Computed values

Within transition-state theory on r²SCAN+rVV10, isopropoxodimethylaluminium adsorbed on a full inhibitor layer of acetic acid (bound by AcOH → C2H3O2* + ½ H2; 7.6 per nm²), less one molecule per cell, on clean Ru(0001) (1.57 nm² cell) (remark: not checked against measurements; the inhibitors move aside, over an unknown barrier; with estimated vibrations) is found to have a Arrhenius activation energy of molecular desorption (250 °C) of 1.16 eV, a log10 of the prefactor of molecular desorption in s⁻¹ (250 °C) of 19.6, a log10 of the rate constant of molecular desorption in s⁻¹ (150 °C) of 5.7, a log10 of the rate constant of molecular desorption in s⁻¹ (250 °C) of 8.4 and a log10 of the rate constant of molecular desorption in s⁻¹ (350 °C) of 10.2.
a shorted capacitor of tetragonal (P4mm) PbTiO3 (001) between Pt(001) electrodes (17 cation planes thick, ending in TiO2, at -2% biaxial strain, fcc Pt strained to fit the film, abrupt single-domain model, planes counted from the interface that the polarization points away from) was studied in r²SCAN+rVV10 (remark: not checked against measurements), where its out-of-plane polar cation-anion offset in cation plane 1 equals 0.41 Å, its out-of-plane polar cation-anion offset in cation plane 2 equals 0.65 Å, its out-of-plane polar cation-anion offset in cation plane 3 equals 0.46 Å, its out-of-plane polar cation-anion offset in cation plane 4 equals 0.66 Å, its out-of-plane polar cation-anion offset in cation plane 5 equals 0.46 Å and its out-of-plane polar cation-anion offset in cation plane 6 equals 0.65 Å.